DFT results

Task: estimate the HSE06 with spin–orbit coupling result for an In0.5625Ga0.4375As0.875P0.125/In0.6875Al0.3125As0.625P0.375 heterostructure, strained to InP (001).
Answer: electron barrier from the first layer into the second 0.396 eV, hole barrier from the first layer into the second 0.254 eV, theoretical first layer's gap 0.707 eV and theoretical second layer's gap 1.358 eV

Q: What does HSE06 with spin–orbit coupling give for an InxGa1−xP (x = 0.8125)/InP heterostructure, strained to InP (001)?
A: The electron barrier from the first layer into the second is -0.055 eV, the hole barrier from the first layer into the second is 0.071 eV, the theoretical first layer's gap is 1.368 eV and the theoretical second layer's gap is 1.384 eV.